wurtzite GaN [P63mc], Mn on Ga's site next to interstitial Li, charge 0, spin 5/2, about Cs symmetry, nucleus: Ga with 4 N at 1.91 to 1.97 Å, 3.04 Å from the atom with the most spin
functional: DD-PBE0 on HSE06 geometries
remark: the sign means little, as η is near 1
quadrupole coupling eQVzz/h of ⁶⁹Ga: -6.39 MHz